Calculated properties

When the reaction [C5H7O2]* + Hf(MeCp)2Me2 → Me* + [C5H7O2]Hf(MeCp)2Me* (Hf(MeCp)2Me2 = dimethylbis(methylcyclopentadienyl)hafnium) at a full inhibitor layer of acetylacetone (enol) (bound by Hacac + OH* → C5H7O2* + H2O; 3.3 per nm²), less one molecule per cell, on amorphous HfO2 with 6.7 OH per nm² (1.19 nm² cell) is calculated with rev-vdW-DF2//r2SCAN+rVV10 (remark: not checked against measurements; an unconfirmed saddle; one patch of a glass that a learned potential made), the transition-state energy relative to the separated reactants is 1.51 eV and the barrier height measured from the adsorbed state is 2.14 eV.